Simulation summary

DFT-LDA run on ordered SnAs0.8P0.2(100) surface (space group I4/mmm), 8.0 Å thick film finished: work function = 5.06 eV
r²SCAN+rVV10 run on LiLa2FeO6 (space group R-3), Ge substituting for Fe, 1 in 4 (remark: not the ground state) finished: net spin moment of the cell = 10 μB, largest spin moment on one atom = 2.430 μB
DFT (r2SCAN) run on BiSnAg(11-20) surface (space group R-3m), 4.5 Å thick film finished: density of states within about 0.2 eV of the Fermi level = 0.508 states/eV per atom
DFT-LDA run on Al2TeSe4(101) surface (space group I4/m), 9.7 Å thick film (remark: doubtful: it includes the strain energy of another functional's geometry) finished: surface energy = 0.40 J/m²
r²SCAN+D3(BJ)+SOC run on BiSrAs(001) surface (space group Cmcm), 8.7 Å thick film (remark: doubtful: it includes the strain energy of another functional's geometry) finished: surface energy = 0.45 J/m²
mBEEF run on RuTa11 (space group C2/m), neutral missing Ta atom (site 4 of 5), 24-atom cell, Ta-rich growth conditions (remark: doubtful: it includes the strain energy of another functional's geometry) finished: formation energy = 3.93 eV
HSE06+D3(BJ) run on PdTa2S6 (space group C2/m), Zr substituting for Ta, on 1 of 6 sublattice sites finished: substitution energy = -0.69 eV
r²SCAN+SOC run on TaNbRu4Co2 (space group P4/mmm) finished: density of states within about 0.4 eV of the Fermi level = 1.009 states/eV per atom
DFT (r2SCAN) run on AcAt3(0001) surface (space group P6_3/m), 9.8 Å thick film finished: ionization potential = 5.88 eV
r²SCAN+D3(BJ)-ATM run on 2H-GaS, Ta substituting for Ga, on 1 of 16 sublattice sites finished: net spin moment of the cell = 2 μB, largest spin moment on one atom = 0.932 μB
DFT (PBEsol) run on scheelite-type SrMoO4 (space group I41/a), V substituting for Sr, 1 in 8 finished: calculated gap between filled and empty levels = 0.519 eV
mTASK run on MgNi2As (space group Cmcm), (010) surface, 14.4 Å film finished: work function = 3.27 eV
DFT (PBEsol) run on Mo3W2Nb4 (space group P-3m1) (remark: without LO-TO splitting) finished: highest zone-center phonon frequency = 248 cm⁻¹
DFT (PBEsol) run on PdCrAs(010) surface (space group Pnma), 5.7 Å thick film finished: net magnetic moment = 1.03 μB per atom
PBEsol+DMFT run on chalcopyrite GaCuSe2, Mo substituting for Ga, on 1 of 8 sublattice sites finished: largest lasting moment of a d shell in the paramagnet = 1.060 μB, largest instantaneous moment of a d shell = 1.821 μB
DFT (r2SCAN) run on Ga2Sr3GeSi (space group C2), Sb substituting for Ge, on 1 of 5 sublattice sites finished: density of states within about 0.4 eV of the Fermi level = 0.296 states/eV per atom
DFT (PBEsol) run on FeMo4Nb5(101) surface (space group P4/mmm), 9.3 Å thick film (remark: doubtful) finished: density of states within about 0.2 eV of the Fermi level = 0.960 states/eV per atom, largest spin moment on one atom = 0.516 μB
DFT (PBEsol) run on CoPuC2(010) surface (space group Amm2), 9.0 Å thick film (remark: doubtful) finished: work function = 3.97 eV
BEEF-vdW run on BiSbSi2O7 (space group C2) finished: hole mass (harmonic mean over directions) = 1.022 m_e
hybrid DFT (HSE06) run on MnPt3O8, neutral O vacancy (next to 3 Pt) in a sheet, 36-atom cell, from the pure elements (remark: not the ground state; doubtful: it includes the strain energy of another functional's geometry) finished: formation energy = 2.10 eV
r²SCAN+D3(BJ) run on ordered Hf0.5Ti0.5Se1.75Te0.25 (space group Pm), 2D sheet, layer count 2 (remark: doubtful) finished: work function = 5.33 eV
BLYP run on ordered Mg0.25Zn0.75S0.75Te0.25 (space group Pm), Li substituting for Zn (site 3 of 3), 16.7% Li-doped (remark: doubtful) finished: net spin moment of the cell = 0.249 μB, largest spin moment on one atom = 0.098 μB
DFT (PBEsol) run on NbZrO4 (space group I4_1md) finished: formation energy = -3.00 eV per atom
WC run on GaZnSc2, thin (110)-oriented layer, ~9 Å thick, outermost Ga replaced by In finished: calculated band gap = 0.00 eV
MACE-MPA-0 (machine-learned potential) run on B1 InP, Sn substituting for P, on 1 of 27 sublattice sites finished: substitution energy = 0.37 eV
DFT (r2SCAN) run on InAgZr2 (space group P4/mmm) finished: density of states within about 0.4 eV of the Fermi level = 0.762 states/eV per atom
r²SCAN+SOC run on Ti3WGeSi7 (space group P2), neutral Ti vacancy (next to 10 Si, 2 Ti and 2 W), 36-atom cell, from the pure elements (remark: doubtful: it includes the strain energy of another functional's geometry) finished: formation energy = 3.79 eV
DFT (PBEsol) run on LaEuI4 (space group C2/c) finished: spin polarisation near the Fermi level = 15.62 %, largest spin moment on one atom = 6.954 μB
GAM run on A15 AuNb3, Bi substituting for Nb, on 1 of 24 sublattice sites finished: substitution energy = 0.92 eV
HISS run on Ag3Mg, thin (0001)-oriented layer, ~7 Å thick, outermost Ag replaced by Cu (remark: doubtful) finished: density of states within about 0.2 eV of the Fermi level = 0.531 states/eV per atom
hybrid DFT (HSE06) run on AgCa2(100) surface (space group I4/mcm), 14.8 Å thick film (remark: doubtful: it includes the strain energy of another functional's geometry) finished: surface energy = 0.65 J/m²
r²SCAN+D3(BJ) run on SbGaTe3 (space group P-1), neutral Ga-on-Te antisite (site 3 of 3), simulation box of 30 atoms finished: mean outward shift of the defect site's first shell of neighbours = -0.364 Å, largest shift of a host atom = 1.020 Å